{"formula": "Zn2Nb8C4AsP", "sg": "Imm2, orthorhombic", "xc": "DFT-r2SCAN", "DOS near EF (about ±0.4 eV) [states/eV per atom]": 0.329, "E_mix (ref. Nb4ZnC2P and Nb4ZnC2As, both P-6m2) [meV/atom]": 3.595}
{"formula": "ordered Zr3In0.5Al0.5", "sg": "Pm-3, cubic", "case": "Ga_Al, 1 of 4 replaced", "xc": "SevenNet-l3i5 (machine-learned potential)", "substitution energy E_sub [eV]": -0.16}
{"formula": "Ti2VCN2", "sg": "I4mm", "case": "neutral N vacancy (next to 5 Ti and 1 V), 30-atom cell, from the pure elements", "xc": "PET-OMAD-S (machine-learned potential)", "formation enthalpy [eV]": 2.65}
{"formula": "AgMg3Ba4", "sg": "P4/mmm, tetragonal", "case": "In_Mg (14-fold site), 1 of 12 replaced", "xc": "DFT (LDA)", "remark": "doubtful: it includes the strain energy of another functional's geometry", "substitution energy E_sub [eV]": -0.97}